Simulation summary

## HfZrAsP (No. 187), Se_P, 1 out of 8
SG4 results
density of states within about 0.4 eV of the Fermi energy: 0.290 states/eV per atom

## Au5Ag4Zn4 (P-1), neutral Ag-on-Au antisite (next to 3 Ag, 4 Au and 5 Zn), 26-atom cell
AM05 results
remark: doubtful
density of states within about 0.4 eV of the Fermi energy: 0.308 states/eV per atom

## Ta3Nb8 (No. 12), Hf_Ta (site 1 of 2), 16.7% Hf substitution
r2SCAN results
density of states within about 0.4 eV of the Fermi energy: 1.360 states/eV per atom

## WMoGe4 (No. 65), V_Ge⁰ (next to 5 Ge, 3 Mo and 2 W), 36-atom supercell
BLYP results
density of states within about 0.4 eV of the Fermi energy: 0.368 states/eV per atom

## FeGaGe (No. 70)
PBEsol results
density of states within about 0.4 eV of the Fermi energy: 0.507 states/eV per atom
near-EF spin polarization: -22.50 %
maximum atom-resolved spin moment: 1.142 μ_B

## Rh3Ni2 (No. 139), Au_Rh (next to 4 Ni and 8 Rh), 1 out of 15
optB88-vdW results
density of states within about 0.4 eV of the Fermi energy: 1.662 states/eV per atom

## Ca3Pd9B2Sn (P-3m1), Cd substituting for Ca (12-fold site), 1 in 6
r2SCAN results
density of states within about 0.4 eV of the Fermi energy: 0.325 states/eV per atom

## Co2FeAl (No. 225), Sn_Al, 1 out of 8
HSE06 results
remark: doubtful
density of states within about 0.4 eV of the Fermi energy: 0.354 states/eV per atom
near-EF spin polarization: -25.00 %

## YNi2Zn3 (P6/mmm), Hf substituting for Y, 1 in 6
PBEsol results
density of states within about 0.4 eV of the Fermi energy: 0.596 states/eV per atom

## LaIn2Sn (No. 123), Cd_In, 1 out of 16
r2SCAN results
density of states within about 0.4 eV of the Fermi energy: 0.481 states/eV per atom

## TiIn3Al4N8 (No. 156)
r2SCAN results
density of states within about 0.4 eV of the Fermi energy: 0.140 states/eV per atom
E_mix (ref. TiAlN2 and InAlN2, both P3m1): 16.93 meV/atom

## Ba2FeTaO6 (P4/mmm), neutral O interstitial, 30-atom cell
r2SCAN results
remark: not the ground state
density of states within about 0.4 eV of the Fermi energy: 0.126 states/eV per atom
near-EF spin polarization: -66.57 %
total spin magnetic moment of the cell: 14.28 μ_B
maximum atom-resolved spin moment: 3.918 μ_B

## Sr2Ni4SiGe (No. 11)
r2SCAN results
density of states within about 0.4 eV of the Fermi energy: 0.462 states/eV per atom

## Ba3In2Ge4 (No. 12), Sb_Ge (next to 3 In), 1 out of 12
optB88-vdW results
density of states within about 0.4 eV of the Fermi energy: 0.301 states/eV per atom

## Ba2Pt3PdGa4 (C222), Ge substituting for Ga (site 3 of 3), 1 in 12
r2SCAN results
density of states within about 0.4 eV of the Fermi energy: 0.511 states/eV per atom

## NbMoN2 (No. 187), V_N⁰, 36-atom supercell
r2SCAN results
density of states within about 0.4 eV of the Fermi energy: 0.358 states/eV per atom

## ScNi4Cu (No. 216), Cu_Sc⁰, 24-atom supercell
r2SCAN results
density of states within about 0.4 eV of the Fermi energy: 0.924 states/eV per atom

## Nb3Mo4 (No. 148)
r²SCAN+SOC results
density of states within about 0.4 eV of the Fermi energy: 0.593 states/eV per atom

## Sc3SiC (No. 221), In_Si, 25% In substitution
LDA results
density of states within about 0.4 eV of the Fermi energy: 0.375 states/eV per atom

## ScPtZn (No. 157), Sc_Zn⁰, 27-atom supercell
r²SCAN+D3(BJ) results
density of states within about 0.4 eV of the Fermi energy: 0.630 states/eV per atom

## Sc5Pd4Zn (No. 123), V_Pd⁰ (site 2 of 2), 40-atom supercell
r2SCAN results
density of states within about 0.4 eV of the Fermi energy: 0.703 states/eV per atom

## Nb4NiPt3 (No. 42)
LDA results
density of states within about 0.4 eV of the Fermi energy: 0.897 states/eV per atom

## TaNb11 (No. 10)
r2SCAN results
density of states within about 0.4 eV of the Fermi energy: 1.366 states/eV per atom

## PdNiGe (No. 129), As_Pd, 1 out of 8
LDA results
density of states within about 0.4 eV of the Fermi energy: 0.356 states/eV per atom

## Ca2RhPt3Si4 (C222)
r²SCAN+rVV10 results
density of states within about 0.4 eV of the Fermi energy: 0.359 states/eV per atom

## MoCr2 (No. 194), V_Cr⁰ (12-fold site), 36-atom supercell
PBEsol results
density of states within about 0.4 eV of the Fermi energy: 1.329 states/eV per atom

## TaW3S3Se5 (No. 6), V_S⁰ (site 1 of 3), 24-atom supercell
rVV10 results
density of states within about 0.4 eV of the Fermi energy: 0.236 states/eV per atom

## ScIn2S4 (Imma), Sn substituting for In (4-fold site), 1 in 8
HSE06 results
density of states within about 0.4 eV of the Fermi energy: 0.196 states/eV per atom

## SnSi4Ge5 (No. 160), Ga_Si (site 1 of 4), 1 out of 16
TM results
density of states within about 0.4 eV of the Fermi energy: 0.091 states/eV per atom

## La2MnRh4Ge3 (No. 115)
PBEsol results
remark: not the ground state
density of states within about 0.4 eV of the Fermi energy: 0.644 states/eV per atom
near-EF spin polarization: -7.76 %
maximum atom-resolved spin moment: 3.432 μ_B

## L12 Ni3Sn (No. 221)
LDA results
density of states within about 0.4 eV of the Fermi energy: 0.894 states/eV per atom

## BaMgGa (No. 129), Ag_Mg, 1 out of 8
vdW-DF results
density of states within about 0.4 eV of the Fermi energy: 0.735 states/eV per atom